We ran DFT (r2SCAN) on a Zn atom (bonded to 4 O; 2.31 Å from the defect) at interstitial H (charge -1; as a hydroxyl; nearest metals Zn at 2.2 Å, Zn at 2.3 Å, Zn at 2.3 Å, Zn at 2.4 Å and Zn at 2.5 Å) in amorphous Ga-Zn oxide (Ga:Zn = 1:5) (remark: not checked against measurements; a learned potential made the glass; it may ionize in a larger cell; metals trap two of the electrons, and in HSE06 such forms are almost never as stable as charge +1; without the cell's charged background, about 0.2 eV higher per unit of positive charge; with the core hole its sign may differ) and found that its initial-state Zn 1s core-level binding energy shift relative to the Zn average in the defect-free film is 0.06 eV and its Zn 1s BE shift (initial state only, same atom, defective minus pristine) is 0.34 eV.
When a C atom (in C6H16HfN2; bonded to 3 H and N; one of 2 alike) of the adsorbed product of the step O-H* + O-Hf(NEtMe)3* → (O)2Hf(NEtMe)2* + HNEtMe (earlier: Hf(NEtMe)4 binds at O-H and loses NEtMe as HNEtMe) on amorphous HfO₂ with a surface OH density of 6.7 nm⁻² (surface concentration Γ = 0.84 nm⁻²) is calculated with r2SCAN ΔSCF on r2SCAN+rVV10 geometries (remark: its lab check passed, but had no case like this; one small patch, and a learned potential made the glass; the product may have lower forms), the E_B(C 1s) (adsorbate-free surface E_vac = 0, calibrated to one experimental line) is 289.86 eV.
We ran DFT (r2SCAN) on Al diffusing interstitially in MgO (magnesia) (path: the lowest for long-range travel, charge +1) (remark: not checked against measurements) and found that its E_m is 1.65 eV, its migration volume (positive if pressure raises the barrier) is 3.2 Å³, its biaxial strain sensitivity of the activation energy for migration, (001) plane, tension positive, signed minimum over orientations is -208 meV/%, its dE_m/dε for in-plane biaxial strain, (001) plane (ε > 0 in tension, max. over orientations) is 34 meV/%, its minimum strain derivative of the migration barrier over orientations, uniaxial stress along [110] (tensile strain positive) is -178 meV/% and its upper limit over orientations of the slope of hopping barrier versus tensile strain, uniaxial loading along [110] is 45 meV/%.
When O interstitial in amorphous In-Ga-Zn-O (In:Ga:Zn = 3:1:1) (charge -1, with O bonded to Ga at 2.07 Å, Zn at 2.25 Å, In at 2.32 Å) is calculated with DFT (r2SCAN) (remark: a learned potential made the glass), the Bader charge on that O atom is -0.95 e.